Simulation summary

DFT (PBEsol) run on Ru2Co (P-3m1), (0001) surface, 6.3 Å film finished: net moment = 0.2 μB per atom
HISS run on MnFeAl2 (I-4m2), (100) surface, 3.6 Å film finished: net moment = 1.5 μB per atom
HSE03 run on IrCoCuAl (F4̄3m) finished: net moment = 0.4 μB per atom
DFT (PBEsol) run on Mn₂CoZn, film, in (110) orientation,, roughly 8 angstroms thick (remark: doubtful) finished: net moment = 0.9 μB per atom
DFT (PBEsol) run on CoPd₄Ni₃(112̄0) surface (P3m1), d_slab = 5.3 Å finished: net moment = 0.7 μB per atom
mBEEF run on VFe₂Pt₂, film, in (001) orientation,, film thickness ca. 8 Å, Miller indices {110} in the underlying tetragonal lattice, Ir substitution at the outermost Pt positions (remark: doubtful) finished: net moment = 1.0 μB per atom
HSE06 hybrid DFT run on Zr₂CrN₃(010) surface (Immm), d_slab = 4.5 Å finished: net moment = 0.5 μB per atom
r2SCAN meta-GGA run on SrReF6 (Fm-3m), (110) surface, 9.2 Å film finished: net moment = 0.4 μB per atom
MS0 run on NdTeCl, film, in (001) orientation,, roughly 8 angstroms thick finished: net moment = 1.0 μB per atom
r2SCAN meta-GGA run on HfTi2VSe8 (P2/m), sheet, 2 layers finished: net moment = 0.1 μB per atom
HSE12s run on Fe₂Pd₆Ag(100) surface (C2/m), d_slab = 8.1 Å finished: net moment = 0.9 μB per atom
r2SCAN meta-GGA run on FeRh₂Al₈(001) surface (Immm), d_slab = 10.7 Å (remark: not the ground state) finished: net moment = 0.1 μB per atom